Simulation summary

triclinic Pd2Pt13 (P-1)
functional: HSE
remark: doubtful: it includes the strain energy of another functional's geometry
E_f: 0.0 eV per atom